Simulation summary

1. Sn<sub>2</sub>GeSi<sub>9</sub> (P31m, no. 157), neutral interstitial germanium, cell size N<sub>atoms</sub> = 36: revPBE calculated gap between filled and empty levels 0.000 eV
2. TaNbP2 (Imm2), (010) surface, 8.3 Å film: hybrid DFT (HSE06) calculated band gap 0.00 eV
3. BeZn<sub>2</sub>S<sub>2</sub>Se (Imm2, no. 44), (010) surface, film thickness 16.7 Å: DFT (r2SCAN) electron affinity 2.87 eV
4. c-boron nitride: DFT-PBEsol (remark: doubtful: it includes the strain energy of another functional's geometry) formation energy -1.35 eV/atom [lab value: formation enthalpy -266.8 kJ/mol (cubic (c-BN), 298 K, fluorine combustion calorimetry)]
5. PbSi5 (P3m1), Ga substituting for Pb, 1 in 4: SCAN density of states within about 0.4 eV of the Fermi level 0.087 states/eV per atom
6. NbWS<sub>2</sub>Se<sub>2</sub> (Pmm2, no. 25), chlorine-for-selenium substitution (next to 1 Nb and 2 W), 12.5% Cl substitution: PBE+D3(BJ) lattice constant a 3.273 Å, lattice constant b 12.28 Å, lattice constant c 5.671 Å, mean distance from the doped site to its 3 nearest neighbours 2.491 Å, change in volume per atom -0.839 %
7. NiAs-type CrSb (P63/mmc), (10-10) surface, 10.3 Å film: DFT (LDA) density of states within about 0.2 eV of the Fermi level 0.500 states/eV per atom, spin polarisation near the Fermi level 42.36 %, largest spin moment on one atom 3.398 μB
8. ordered Mg<sub>0.5</sub>Zn<sub>0.5</sub>O (P3m1, no. 156), (11-20) surface, film thickness 4.9 Å: HSE06@PBE calculated band gap 3.87 eV [lab value: Mg0.5Zn0.5O (alloy): band gap 4.5 eV (film)]
9. Mo<sub>3</sub>TlSe<sub>3</sub> (P6<sub>3</sub>/m, no. 176), (0001) surface, film thickness 4.5 Å: WC (remark: doubtful: it includes the strain energy of another functional's geometry) surface energy 1.09 J/m2
10. B<sub>2</sub>NAs (Cm, no. 8), (010) surface, film thickness 5.6 Å: DFT-PBE mean distance to the nearest neighbour 1.606 Å, distance between the film's outermost nuclei 4.932 Å, shortest distance between two atoms 1.434 Å
11. MoSSe (P-3m1), sheet, 1 layer: r2SCAN+D3(BJ) (remark: doubtful) electron affinity 4.53 eV
12. PtPdGeSi (Pmc2<sub>1</sub>, no. 26), (010) surface, film thickness 18.3 Å: DFT-PBEsol work function 4.31 eV
13. orthorhombic iron ditelluride, (010) surface, film thickness 15.2 Å: DFT (LDA) (remark: doubtful) mean distance to the nearest neighbour 2.462 Å, distance between the film's outermost nuclei 14.19 Å, shortest distance between two atoms 2.373 Å
14. TiNbCuAl<sub>5</sub> (P4/mmm, no. 123), tantalum-for-niobium substitution, sublattice concentration 1/4: DFT-PBEsol density of states within about 0.4 eV of the Fermi level 0.698 states/eV per atom
15. Sn<sub>3</sub>STe<sub>2</sub> (P-3m1, no. 164), (10-10) surface, film thickness 7.5 Å: DFT (r2SCAN) ionization potential 5.06 eV
16. In6Sn (C2/m), (110) surface, 9.7 Å film: DFT-PBEsol mean distance to the nearest neighbour 3.133 Å, distance between the film's outermost nuclei 8.354 Å, shortest distance between two atoms 3.079 Å
17. MoW2O9 (Cmmm): DFT (r2SCAN) (remark: doubtful) hole mass (harmonic mean over directions) 1.877 m_e
18. D022 NbPd<sub>3</sub>, (100) surface, film thickness 7.9 Å: DFT (r2SCAN) (remark: doubtful: it includes the strain energy of another functional's geometry) surface energy 2.22 J/m2
19. Ge3Si3N8 (Pm): DFT-PBEsol volume 11.5 Å³/atom
20. LaFe<sub>2</sub>P<sub>2</sub> (I4/mmm, no. 139), (101) surface, film thickness 7.1 Å: DFT-PBE (remark: doubtful) work function 4.57 eV
21. InBPSb (P3m1, no. 156), (11-20) surface, film thickness 5.8 Å: PBE0@PBE calculated smallest direct gap 1.803 eV
22. hafnia (HfO<sub>2</sub>) (P4<sub>2</sub>/nmc, no. 137), (100) surface, film thickness 10.8 Å: DFT (r2SCAN) (remark: doubtful: the cells may differ in a second way, such as a distortion that only some of them made, so their differences needn't come from the stated change) surface energy 1.27 J/m2
23. ordered Sn<sub>0.125</sub>Si<sub>0.375</sub>Ge<sub>0.5</sub> (P3m1, no. 156), neutral germanium monovacancy (next to 1 Ge and 3 Sn), supercell size: 32 atoms, reference: pure elements: DFT-PBEsol formation energy 0.83 eV
24. Hf<sub>3</sub>Zn<sub>2</sub>CoGa<sub>3</sub> (P-6, no. 174): PET-OMat-S (machine-learned potential) volume 16.6 Å³/atom
25. PdNiGe<sub>2</sub> (Pmc2<sub>1</sub>, no. 26), (010) surface, film thickness 12.0 Å: DFT (r2SCAN) density of states within about 0.2 eV of the Fermi level 0.455 states/eV per atom
26. CoNiPd<sub>2</sub> (P2/m, no. 10): SevenNet-0 (machine-learned potential) volume 13.4 Å³/atom
27. Li<sub>3</sub>Mg (Fm-3m, no. 225): MEAM (force field) volume 20.4 Å³/atom
28. CoNiSi4 (P4/mmm), neutral Si vacancy, 24-atom cell, from the pure elements: DFT (LDA) (remark: doubtful: it includes the strain energy of another functional's geometry) formation energy 2.53 eV
29. Al<sub>2</sub>BP<sub>3</sub> (I-4m2, no. 119), (100) surface, film thickness 5.4 Å: DFT-PBEsol work function 5.30 eV
30. Cs<sub>4</sub>Tl<sub>3</sub>InI<sub>8</sub> (P-3m1, no. 164): DFT-PBE bulk modulus 12 GPa
31. ordered In<sub>0.5</sub>Ga<sub>0.5</sub>Sb (P3m1, no. 156): PBE+D3(BJ) (remark: doubtful: it includes the strain energy of another functional's geometry) formation energy -0.04 eV/atom
32. magnesium metastannate (MgSnO<sub>3</sub>) (R32, no. 155): r2SCAN+D3(BJ) (remark: doubtful) hole mass (harmonic mean over directions) 2.174 m_e